Compound	Symmetry	Method	Result
SnON	C2/m, No. 12	r²SCAN+rVV10	Sn 5s orbital occupancy per atom 1.6; Sn 5s-band center vs. VBM (occupied states) -4.22 eV; Sn 5p orbital occupancy per atom 1.3; Sn 5p-band center vs. VBM (occupied states) -2.79 eV; O 2p orbital occupancy per atom 5.0; O 2p-band center vs. VBM (occupied states) -3.47 eV
TiTaSbO$_{6}$	P$\bar{1}$, No. 2	r2SCAN meta-GGA	Ti 3d orbital occupancy per atom 1.9; Ti 3d-band center vs. VBM (occupied states) -3.60 eV; Ta 5d orbital occupancy per atom 2.3; Ta 5d-band center vs. VBM (occupied states) -4.22 eV; Sb 5s orbital occupancy per atom 1.6; Sb 5s-band center vs. VBM (occupied states) -5.81 eV
CoInSn	Fddd, No. 70	r2SCAN meta-GGA	Sn 5s orbital occupancy per atom 1.4; E$_{F}$-referenced center of mass of the occupied Sn 5s partial DOS -7.30 eV; Sn 5p orbital occupancy per atom 2.6; E$_{F}$-referenced center of mass of the occupied Sn 5p partial DOS -3.88 eV
HfIr2Cu	P4/mmm	r2SCAN meta-GGA	Hf 5d orbital occupancy per atom 3.1; E$_{F}$-referenced center of mass of the occupied Hf 5d partial DOS -3.39 eV; Ir 5d orbital occupancy per atom 8.1; E$_{F}$-referenced center of mass of the occupied Ir 5d partial DOS -2.80 eV; Cu 3d orbital occupancy per atom 9.6; E$_{F}$-referenced center of mass of the occupied Cu 3d partial DOS -3.00 eV
RbLiTiCl$_{6}$	P312, No. 149	r²SCAN+rVV10	Rb 4p orbital occupancy per atom 6.0; Rb 4p-band center vs. VBM (occupied states) -8.40 eV; Ti 3d orbital occupancy per atom 2.4; Cl 3p orbital occupancy per atom 5.5; Cl 3p-band center vs. VBM (occupied states) -1.34 eV
TiNbPdCu	P4mm, No. 99	r2SCAN meta-GGA	Ti 3d orbital occupancy per atom 2.8; E$_{F}$-referenced center of mass of the occupied Ti 3d partial DOS -1.98 eV; Nb 4d orbital occupancy per atom 4.4; E$_{F}$-referenced center of mass of the occupied Nb 4d partial DOS -2.22 eV; Pd 4d orbital occupancy per atom 9.3; E$_{F}$-referenced center of mass of the occupied Pd 4d partial DOS -3.78 eV
VCoNi$_{6}$	Amm2, No. 38	r2SCAN meta-GGA	V 3d orbital occupancy per atom 3.9; E$_{F}$-referenced center of mass of the occupied V 3d partial DOS -2.75 eV; Co 3d orbital occupancy per atom 7.8; E$_{F}$-referenced center of mass of the occupied Co 3d partial DOS -2.74 eV; Ni 3d orbital occupancy per atom 8.8; E$_{F}$-referenced center of mass of the occupied Ni 3d partial DOS -2.30 eV
CuFeBr$_{3}$Cl	P1, No. 1	r²SCAN+U+rVV10	Cl 3p orbital occupancy per atom 5.5; Cl 3p-band center vs. VBM (occupied states) -3.55 eV
Ba$_{2}$SrPd	Immm, No. 71	r²SCAN+rVV10	Ba 5p orbital occupancy per atom 6.0; E$_{F}$-referenced center of mass of the occupied Ba 5p partial DOS -14.43 eV; Pd 4d orbital occupancy per atom 9.7; E$_{F}$-referenced center of mass of the occupied Pd 4d partial DOS -3.10 eV
PtPS$_{4}$	P$\bar{1}$, No. 2	r²SCAN+rVV10	Pt 5d orbital occupancy per atom 8.5; E$_{F}$-referenced center of mass of the occupied Pt 5d partial DOS -2.69 eV; P 3p orbital occupancy per atom 2.8; S 3p orbital occupancy per atom 4.4; E$_{F}$-referenced center of mass of the occupied S 3p partial DOS -3.11 eV
Ca$_{2}$Mg$_{3}$Ga	R$\bar{3}$m, No. 166	r2SCAN meta-GGA	Ga 4s orbital occupancy per atom 1.7; E$_{F}$-referenced center of mass of the occupied Ga 4s partial DOS -5.90 eV; Ga 4p orbital occupancy per atom 3.5; E$_{F}$-referenced center of mass of the occupied Ga 4p partial DOS -1.93 eV
Tl$_{3}$PaPu$_{2}$S$_{6}$	C2/m, No. 12	r²SCAN+rVV10	Tl 6s orbital occupancy per atom 1.9; E$_{F}$-referenced center of mass of the occupied Tl 6s partial DOS -5.82 eV; Tl 6p orbital occupancy per atom 0.9; Pa 6d orbital occupancy per atom 2.4; Pa 5f orbital occupancy per atom 1.8; E$_{F}$-referenced center of mass of the occupied Pa 5f partial DOS -1.47 eV
Mg$_{5}$FeRh$_{6}$	Immm, No. 71	r2SCAN meta-GGA	Fe 3d orbital occupancy per atom 6.3; E$_{F}$-referenced center of mass of the occupied Fe 3d partial DOS -3.78 eV; Rh 4d orbital occupancy per atom 8.8; E$_{F}$-referenced center of mass of the occupied Rh 4d partial DOS -2.01 eV
Mo5Sb4	I4/m	r2SCAN meta-GGA	Mo 4d orbital occupancy per atom 5.5; E$_{F}$-referenced center of mass of the occupied Mo 4d partial DOS -2.69 eV; Sb 5s orbital occupancy per atom 1.5; E$_{F}$-referenced center of mass of the occupied Sb 5s partial DOS -10.27 eV; Sb 5p orbital occupancy per atom 3.2; E$_{F}$-referenced center of mass of the occupied Sb 5p partial DOS -4.02 eV
Cs$_{3}$RbZn$_{2}$F$_{9}$	P$\bar{3}$m1, No. 164	r2SCAN meta-GGA	F 2p orbital occupancy per atom 5.8; E$_{F}$-referenced center of mass of the occupied F 2p partial DOS -1.68 eV
Zr2PtGa	P21/m	r2SCAN meta-GGA	Ga 4p orbital occupancy per atom 2.6; E$_{F}$-referenced center of mass of the occupied Ga 4p partial DOS -2.47 eV
CaInSnBi	Pmmm, No. 47	r²SCAN+rVV10	In 5s orbital occupancy per atom 1.5; E$_{F}$-referenced center of mass of the occupied In 5s partial DOS -4.82 eV; In 5p orbital occupancy per atom 2.0; Sn 5s orbital occupancy per atom 1.7; E$_{F}$-referenced center of mass of the occupied Sn 5s partial DOS -6.81 eV; Sn 5p orbital occupancy per atom 2.7
Rb$_{3}$Re$_{2}$NCl$_{10}$	I4/mmm, No. 139	r²SCAN+rVV10	Rb 4p orbital occupancy per atom 6.0; Rb 4p-band center vs. VBM (occupied states) -9.33 eV; Re 5d orbital occupancy per atom 4.8; Re 5d-band center vs. VBM (occupied states) -3.51 eV; N 2p orbital occupancy per atom 3.6; N 2p-band center vs. VBM (occupied states) -4.51 eV
Ca$_{2}$CuGa$_{3}$Ge$_{4}$	P$\bar{4}$m2, No. 115	r2SCAN meta-GGA	Cu 3d orbital occupancy per atom 9.8; E$_{F}$-referenced center of mass of the occupied Cu 3d partial DOS -3.24 eV; Ga 4s orbital occupancy per atom 1.1; E$_{F}$-referenced center of mass of the occupied Ga 4s partial DOS -7.32 eV; Ga 4p orbital occupancy per atom 2.3; E$_{F}$-referenced center of mass of the occupied Ga 4p partial DOS -4.67 eV
K$_{2}$NiF$_{5}$	P4/mmm, No. 123	r²SCAN+U	K 3p orbital occupancy per atom 6.0; K 3p-band center vs. VBM (occupied states) -10.41 eV; Ni 3d orbital occupancy per atom 7.9; Ni 3d-band center vs. VBM (occupied states) -2.81 eV; F 2p orbital occupancy per atom 5.7; F 2p-band center vs. VBM (occupied states) -2.31 eV
BaZn(CN$_{2}$)$_{2}$	Pbca, No. 61	r2SCAN meta-GGA	N 2p orbital occupancy per atom 4.2; N 2p-band center vs. VBM (occupied states) -3.18 eV
Hf$_{2}$TiNi$_{3}$	Pmmn, No. 59	r2SCAN meta-GGA	Hf 5d orbital occupancy per atom 3.1; E$_{F}$-referenced center of mass of the occupied Hf 5d partial DOS -2.56 eV; Ti 3d orbital occupancy per atom 3.0; E$_{F}$-referenced center of mass of the occupied Ti 3d partial DOS -2.51 eV; Ni 3d orbital occupancy per atom 8.8; E$_{F}$-referenced center of mass of the occupied Ni 3d partial DOS -2.68 eV
CaHgAl2Br8	R-3	r²SCAN+rVV10	Hg 5d orbital occupancy per atom 10; Hg 5d-band center vs. VBM (occupied states) -3.88 eV; Al 3p orbital occupancy per atom 1.5; Br 4p orbital occupancy per atom 5.5; Br 4p-band center vs. VBM (occupied states) -3.00 eV
CaCdI$_{4}$	C2/m, No. 12	r²SCAN+rVV10	Cd 4d orbital occupancy per atom 10; Cd 4d-band center vs. VBM (occupied states) -7.61 eV; I 5p orbital occupancy per atom 5.6; I 5p-band center vs. VBM (occupied states) -1.28 eV